{"formula": "tetragonal Cd3 Mg2 S4 Te1", "sg": "I4̄m2, tetragonal", "case": "(100) slab, Cd3 Mg2 S4 Te1 termination above Cd3 Mg2 S4 Te1", "xc": "r²SCAN+rVV10", "outer atoms move out from slab middle (Mg) [Å]": -0.42, "outer atoms move out from slab middle (Te) [Å]": 0.53}
{"formula": "triclinic C₄H₂₀MnN₄O₁₈V₆", "sg": "P1̄, triclinic", "case": "(011̄) slab, H (out of O₂H₂) termination above half a layer of H, COH (out of C₂OH₂), half a layer of H, 2 N, CH (out of C₂OH₂), half a layer of H, VO₂, H, O₂H (out of O₂H₂) and O", "xc": "r²SCAN+U+rVV10", "outer atoms move out from slab middle (H) [Å]": -0.01}
{"formula": "Ag2O3", "sg": "Fdd2", "case": "(010) surface, ending in O over Ag", "xc": "r2SCAN", "outer atoms move out from slab middle (O) [Å]": -0.07}
{"formula": "monoclinic iron orthoniobate", "sg": "C2/m, monoclinic", "case": "(010) slab, half a layer of FeNbO₄ termination above FeNbO₄", "xc": "r²SCAN+U", "outer atoms move out from slab middle (Nb) [Å]": -0.08, "outer atoms move out from slab middle (Fe) [Å]": -0.07}
{"formula": "mullite-type Al₅O₆(BO₃)", "case": "(110) slab, O (out of AlO₂) termination above AlO (out of AlO₂) and Al", "xc": "r2SCAN", "outer atoms move out from slab middle (O) [Å]": -0.01}
{"formula": "orthorhombic Ga2 Hf3 Sb1", "sg": "Pbcm, orthorhombic", "case": "(010) slab, Hf termination above Sb", "xc": "r2SCAN", "outer atoms move out from slab middle (Hf) [Å]": -0.26}
{"formula": "Hg4TeSe2S", "sg": "I-42m", "case": "(110) surface, ending in half a plane of Se over Hg", "xc": "r²SCAN+rVV10", "outer atoms move out from slab middle (Se) [Å]": 0.30}
{"formula": "Cr3C", "sg": "Pnma", "case": "(010) surface, ending in Cr over CrC", "xc": "r2SCAN", "outer atoms move out from slab middle (Cr) [Å]": 0.08}
{"formula": "orthorhombic Se1 Zr2", "sg": "Pnnm, orthorhombic", "case": "(010) slab, Se (out of ZrSe) termination above Zr, Zr (out of ZrSe), Se, Zr, Se1 Zr2, Zr, Zr, Se1 Zr2, Zr, Se, ZrSe, Zr, Zr, ZrSe and Se", "xc": "r2SCAN", "outer atoms move out from slab middle (Se) [Å]": -0.12}
{"formula": "orthorhombic Al2 Mg1 Pd1 Pt2 Zr3", "sg": "Amm2, orthorhombic", "case": "(010) slab, half a layer of MgZrPd termination above Al", "xc": "r2SCAN", "outer atoms move out from slab middle (Mg) [Å]": -0.01, "outer atoms move out from slab middle (Pd) [Å]": -0.26, "outer atoms move out from slab middle (Zr) [Å]": -0.34}
{"formula": "orthorhombic Ag1 Mg2 Sr1", "sg": "Cmcm, orthorhombic", "case": "(010) slab, Sr termination above 2 Mg", "xc": "r2SCAN", "outer atoms move out from slab middle (Sr) [Å]": -0.07}
{"formula": "tetragonal Ba2 Cu1 O6 W1", "sg": "I4/mmm, tetragonal", "case": "(101) slab, half a layer of Cu termination above BaO₂", "xc": "r2SCAN", "outer atoms move out from slab middle (Cu) [Å]": -0.79}
{"formula": "Be3N2", "sg": "P63/mmc", "case": "(10-10) surface, ending in Be2N over Be2N2", "xc": "r2SCAN", "outer atoms move out from slab middle (N) [Å]": -0.04}
{"formula": "tetragonal Ba2 Fe3 O8 Y1", "sg": "P4/mmm, tetragonal", "case": "(101) slab, half a layer of O termination above O and BaFe", "xc": "r²SCAN+U", "outer atoms move out from slab middle (O) [Å]": 0.00}
{"formula": "Y3ZnAl2", "sg": "P4/mmm", "case": "(103) surface, ending in Y3ZnAl2 over Y3ZnAl2", "xc": "r2SCAN", "outer atoms move out from slab middle (Al) [Å]": -0.16, "outer atoms move out from slab middle (Zn) [Å]": -0.08}
{"formula": "Ag2NiO2", "sg": "C2/m", "case": "(001) surface, ending in Ag over O", "xc": "r2SCAN", "outer atoms move out from slab middle (Ag) [Å]": 0.03}
{"formula": "spinel FeSc₂S₄", "case": "(111) slab, half a layer of Sc termination above Fe", "xc": "r2SCAN", "outer atoms move out from slab middle (Sc) [Å]": -0.46}
{"formula": "orthorhombic Al5 Co6 Ga1", "sg": "Cmmm, orthorhombic", "case": "(001) slab, half a layer of GaAl₂ termination above 3 Co", "xc": "r2SCAN", "outer atoms move out from slab middle (Ga) [Å]": -0.06, "outer atoms move out from slab middle (Al) [Å]": -0.11}
{"formula": "monoclinic C₈H₄O₄Sn", "sg": "C2, monoclinic", "case": "(001) slab, H termination above H and C", "xc": "r²SCAN+rVV10", "outer atoms move out from slab middle (H) [Å]": 0.08}
{"formula": "trigonal Bi2 Ca2 Sr1", "sg": "P3̄m1, trigonal", "case": "(101̄1) slab, Ca termination above Bi", "xc": "r²SCAN+rVV10", "outer atoms move out from slab middle (Ca) [Å]": -0.12}
{"formula": "calciborite (CaB2O4)", "sg": "Pccn", "case": "(110) surface, ending in Ca over O", "xc": "r2SCAN", "outer atoms move out from slab middle (Ca) [Å]": -0.25}
{"formula": "Mg3RhPd2", "sg": "P4/mmm", "case": "(110) surface, ending in Mg3RhPd2 over Mg3RhPd2", "xc": "r2SCAN", "outer atoms move out from slab middle (Rh) [Å]": -0.12, "outer atoms move out from slab middle (Mg) [Å]": 0.07, "outer atoms move out from slab middle (Pd) [Å]": -0.14}
{"formula": "rocksalt magnesia", "case": "(100) slab, MgO termination above MgO", "xc": "r2SCAN", "outer atoms move out from slab middle (Mg) [Å]": -0.02, "outer atoms move out from slab middle (O) [Å]": 0.02}
{"formula": "orthorhombic Cu1 Ni2 Ti1", "sg": "Pmmn, orthorhombic", "case": "(100) slab, Cu1 Ni2 Ti1 termination above Cu1 Ni2 Ti1", "xc": "r2SCAN", "outer atoms move out from slab middle (Ti) [Å]": -0.09, "outer atoms move out from slab middle (Ni) [Å]": -0.07, "outer atoms move out from slab middle (Cu) [Å]": 0.03}
{"formula": "NdPt", "sg": "Pnma", "case": "(210) surface, ending in Pt over Nd", "xc": "r2SCAN", "outer atoms move out from slab middle (Pt) [Å]": -0.21}
{"formula": "Na2Mn(NH2)4", "sg": "P21/c", "case": "(10-1) surface, ending in H over H (out of NaNH), NH2 (out of NaN3H3), H, NaN2H (out of NaN3H3), NaN (out of NaNH) and Mn", "xc": "r2SCAN", "outer atoms move out from slab middle (H) [Å]": -0.12}
{"formula": "cubic antiperovskite MgNi₃C", "case": "(110) slab, half a layer of Ni termination above MgNiC", "xc": "r2SCAN", "outer atoms move out from slab middle (Ni) [Å]": -0.22}
{"formula": "C12H12CdI2N6", "sg": "P-1", "case": "(010) surface, ending in H over C and NH2", "xc": "r²SCAN+rVV10", "outer atoms move out from slab middle (H) [Å]": 0.01}
{"formula": "hexagonal Bi3 Cu1 Zr5", "sg": "P6₃/mcm, hexagonal", "case": "(101̄0) slab, Bi termination above Zr", "xc": "r2SCAN", "outer atoms move out from slab middle (Bi) [Å]": 0.18}
{"formula": "calcite-type GaBO3", "sg": "R-3c", "case": "(10-11) surface, ending in half a plane of Ga over O", "xc": "r2SCAN", "outer atoms move out from slab middle (Ga) [Å]": -0.23}
{"formula": "orthorhombic Pd5 Zr1", "sg": "Cmmm, orthorhombic", "case": "(110) slab, half a layer of Pd termination above Pd, Pd and Zr", "xc": "r2SCAN", "outer atoms move out from slab middle (Pd) [Å]": -0.16}
{"formula": "cubic Cd1 Lu1 Ni4", "sg": "F4̄3m, cubic", "case": "(100) slab, half a layer of Cd termination above 2 Ni", "xc": "r2SCAN", "outer atoms move out from slab middle (Cd) [Å]": -0.06}